Calculated properties

Calculations on InGaAt6 in C2 with r2SCAN+D3(BJ) yield a lattice parameter a of 7.358 Å, a b-axis length of 12.77 Å, a c of 7.396 Å, a theoretical density of 7.274 g/cc, an average nearest-neighbor distance of 2.917 Å and an angle β between the conventional lattice vectors a and c of 108.4 deg.

Calculations on PbZnAg2S4 in I-4 (-1% biaxial strain in the (001) plane) with GGA-PBEsol yield a lowest zone-center optical phonon frequency (negative if imaginary) of 33.86 cm⁻¹.

With PET-MAD-S 1.6+D3(BJ) (machine-learned potential), we obtain for TaP in I41md (-1.6% uniaxial strain along [110]) an energy difference ΔE with respect to the unstrained lattice of 4.135 meV atom⁻¹ and a longitudinal stress in uniaxial tension (+) or compression (−) of -5.536 GPa.

Calculations on GaPdZrMg in F-43m with OFR2 yield a near-Fermi-level density of states (DOS, window half-width ≈ 0.2 eV) of 0.397 states/eV per atom and an average Fermi velocity of 5.643 10⁵ m/s.